Computed values

formula  system  functional  remark  result
a-SiCN:H with 39 at.% H (modeled as Si36N22C28H54)  reaction Si-C + HF → Si-F + H-C of one molecule with one Si-C bond, for one 1.87 Å bond chosen for a low-energy transition state, attacked Si bonded to 4 C, leaving C bonded to 1 H and 3 Si at 85°, 104° and 123° to that bond  PBE0-D3(BJ) on r2SCAN+rVV10 geometries  the glass is a bond-switching model  calculated zone-center band gap of the bare supercell before adding the molecule 5.46 eV; calculated Eg(Γ) of the cell in the reactant complex 5.60 eV; calculated gamma-point energy gap of the simulation cell at the TS geometry 5.35 eV; calculated Γ-point electronic gap of the cell in the reaction's final state 5.67 eV
amorphous Ta2O5  reaction Ta-O + NH3 → Ta-NH2 + H-O of one molecule with one Ta-O bond, at one 2.07 Å bond picked as typical, with the attacked Ta bonded to 6 O, and the leaving O to 3 Ta at angles of 106° and 106° to the bond  PBE0-D3(BJ) on r2SCAN+rVV10 geometries  a learned potential made the glass  calculated zone-center band gap of the bare supercell before adding the molecule 5.48 eV; calculated Eg(Γ) of the cell in the reactant complex 5.42 eV
Si36F8O68 model of FSG (SiOF) containing 7 atom % F  reaction Si-O + HCl → Si-Cl + H-O of one molecule with one Si-O bond, breaking one 1.63 Å bond, chosen for its low saddle-point energy, between an attacked Si with 4 O ligands and a leaving O linking 2 Si at an angle of 132°  PBE0-D3(BJ) on r2SCAN+rVV10 geometries  the glass is a bond-switching model; the highest of 2 saddles  calculated gamma-point energy gap of the simulation cell at the TS geometry 7.73 eV
organosilicate glass (SiCOH) with CH2 as a quarter of its bridges (modelled as Si32C16O48H32)  reaction Si-O + HBr → Si-Br + H-O of one molecule with one Si-O bond, at one 1.64 Å bond picked for a low transition state, with the attacked Si bonded to 3 O and 1 C, and the leaving O to 2 Si at an angle of 135° to the bond  PBE0-D3(BJ) on r2SCAN+rVV10 geometries  the glass is a bond-switching model  calculated zone-center band gap of the bare supercell before adding the molecule 7.01 eV; calculated Eg(Γ) of the cell in the reactant complex 7.02 eV; calculated gamma-point energy gap of the simulation cell at the TS geometry 6.71 eV; calculated Γ-point electronic gap of the cell in the reaction's final state 7.02 eV
a-Y2O3  reaction Y-O + HF → Y-F + H-O of one molecule with one Y-O bond, single site chosen for a low-energy product: bond length 2.18 Å, Y under attack bound to 6 O, departing O bound to 3 Y with angles of 98° and 110° to that bond  PBE0-D3(BJ) on r2SCAN+rVV10 geometries  a learned potential made the glass  calculated zone-center band gap of the bare supercell before adding the molecule 5.94 eV
SiOₓ glass (x = 1.75, simulated as Si40O70)  reaction Si-O + HF → Si-F + H-O of one molecule with one Si-O bond, attack on Si bonded to 4 O, cleaving one typical 1.62 Å bond to O that bridges 2 Si at 125°  PBE0-D3(BJ) on r2SCAN+rVV10 geometries  the glass is a bond-switching model  calculated zone-center band gap of the bare supercell before adding the molecule 6.75 eV; calculated Eg(Γ) of the cell in the reactant complex 6.73 eV
a-Hf2Si2O5N2  reaction Si-N + NH3 → Si-NH2 + H-N of one molecule with one Si-N bond, N bound to 3 Si is displaced from Si with 2 O and 2 N ligands, at a single representative 1.7 Å bond forming Si–N–Si angles of 122° and 123°  PBE0-D3(BJ) on r2SCAN+rVV10 geometries  a learned potential made the glass; the attacked bond doesn't fully break; a higher saddle may lie on the way  calculated gamma-point energy gap of the simulation cell at the TS geometry 4.57 eV
amorphous Ta3N5  reaction Ta-N + H2O → Ta-OH + H-N of one molecule with one Ta-N bond, at one 1.93 Å bond picked for a low transition state and for a low product, with the attacked Ta bonded to 6 N, and the leaving N to 2 Ta at an angle of 145° to the bond  PBE0-D3(BJ) on r2SCAN+rVV10 geometries  a learned potential made the glass  calculated zone-center band gap of the bare supercell before adding the molecule 3.08 eV; calculated Eg(Γ) of the cell in the reactant complex 3.09 eV
a-Si2N2O  reaction Si-O + H2O → Si-OH + H-O of one molecule with one Si-O bond, single site chosen for low product energy, bond length: 1.67 Å, attacked Si coordination: 2 O + 2 N, leaving O coordination: 2 Si, bond angle at that O: 89°  PBE0-D3(BJ) on r2SCAN+rVV10 geometries  a learned potential made the glass  calculated zone-center band gap of the bare supercell before adding the molecule 4.96 eV; calculated Eg(Γ) of the cell in the reactant complex 4.95 eV; calculated Γ-point electronic gap of the cell in the reaction's final state 4.98 eV
a-La2Si2O7  reaction La-O + H2O → La-OH + H-O of one molecule with one La-O bond, at a representative 2.64 Å La–O bond, with the attacked La coordinated by 8 O, and the leaving O by 1 Si and 3 La at 94°, 98° and 113° to that bond  r2SCAN+rVV10  a learned potential made the glass; the attacked bond doesn't fully break; a higher saddle may lie on the way  calculated gamma-point energy gap of the simulation cell at the TS geometry 4.89 eV
amorphous SiBCN with 8% H (modelled as Si28B24N54C8H10)  reaction Si-N + NH3 → Si-NH2 + H-N of one molecule with one Si-N bond, at one 1.67 Å bond picked as typical, with the attacked Si bonded to 3 N and 1 C, and the leaving N to 3 Si at angles of 124° and 140° to the bond  PBE0-D3(BJ) on r2SCAN+rVV10 geometries  the glass is a bond-switching model; this glass's gap and easiest reactions may be those of defects  calculated zone-center band gap of the bare supercell before adding the molecule 3.82 eV; calculated Eg(Γ) of the cell in the reactant complex 3.92 eV
a-AlN  reaction Al-N + H2O → Al-OH + H-N of one molecule with one Al-N bond, a single bond of length 1.86 Å selected for low TS energy, target Al bound to 4 N, departing N bound to 4 Al at 86°, 107° and 162° from the bond  PBE0-D3(BJ) on r2SCAN+rVV10 geometries  a learned potential made the glass; the molecule falls apart with no barrier; the attacked bond doesn't fully break  calculated Γ-point electronic gap of the cell in the reaction's final state 4.29 eV
a-HfAl2O5  reaction Al-O + H2O → Al-OH + H-O of one molecule with one Al-O bond, single representative site, r(Al–O) = 1.96 Å, 6 O on the attacked Al, 4 Al on the leaving O, angles to the bond 92°/102°/166°  r2SCAN+rVV10  a learned potential made the glass  calculated zone-center band gap of the bare supercell before adding the molecule 4.72 eV
a-SiO2 (normal density, bond-switching model)  reaction Si-O + HF → Si-F + H-O of one molecule with one Si-O bond, attack on Si bonded to 4 O, cleaving one typical 1.63 Å bond to O that bridges 2 Si at 130°  PBE0-D3(BJ) on r2SCAN+rVV10 geometries  the glass is a bond-switching model  calculated zone-center band gap of the bare supercell before adding the molecule 8.31 eV; calculated Eg(Γ) of the cell in the reactant complex 8.29 eV; calculated gamma-point energy gap of the simulation cell at the TS geometry 8.24 eV; calculated Γ-point electronic gap of the cell in the reaction's final state 8.26 eV
a-Si4O5N2  reaction Si-O + NH3 → Si-NH2 + H-O of one molecule with one Si-O bond, one bond chosen as representative, 1.62 Å long, coordination 3 O + 1 N at the attacked Si and 2 Si at the leaving O, angle at that O 124°  PBE0-D3(BJ) on r2SCAN+rVV10 geometries  a learned potential made the glass; the attacked bond doesn't fully break  calculated gamma-point energy gap of the simulation cell at the TS geometry 5.93 eV; calculated Γ-point electronic gap of the cell in the reaction's final state 6.68 eV
a-Si:H with 10 at.% H (H12Si108 model)  reaction Si-Si + H2O → Si-OH + H-Si of one molecule with one Si-Si bond, at one representative 2.35 Å bond, attacked Si coordinated to 4 Si, leaving Si coordinated to 4 Si at 98°, 100° and 102° to that bond  r2SCAN+rVV10  a learned potential made the glass; the highest of 3 saddles  calculated gamma-point energy gap of the simulation cell at the TS geometry 0.92 eV